DFT results

Q: What does HSE06 give for Li2ZnCl4 (Fd-3m)?
A: The computed minimum direct band gap is 5.82 eV and the computed Eg^SOC is 5.79 eV.

Task: estimate the HSE06 result for Na2Sr3CeS6 (C2/m, no. 12).
Answer: computed minimum direct band gap 2.46 eV and computed Eg^SOC 2.32 eV

Q: What does HSE06 give for potassium erbium double tungstate (KErW2O8) (C2/c, no. 15) (remark: 4f levels left out)?
A: The computed minimum direct band gap is 5.15 eV, the computed Eg^SOC is 5.07 eV and the computed smallest direct gap including spin–orbit coupling (SOC) is 5.10 eV.

Q: What does HSE06 give for TlPuH2Cl8 (P-1)?
A: The computed minimum direct band gap is 1.77 eV.

Q: What does HSE06 give for Ac2PuO6 (Pnnm)?
A: The computed minimum direct band gap is 2.79 eV.

Q: What does r2SCAN give for ScNbCo2Bi2 (Pmn21, no. 31)?
A: The computed minimum direct band gap is 0.91 eV and the computed Eg^SOC is 0.86 eV.

Q: What does r2SCAN give for Tl5IF8 (I-4, no. 82)?
A: The computed minimum direct band gap is 3.19 eV and the computed Eg^SOC is 2.91 eV.

Q: What does HSE06 give for Tl2NiSnO6 (C2, no. 5)?
A: The computed minimum direct band gap is 1.09 eV and the computed Eg^SOC is 1.10 eV.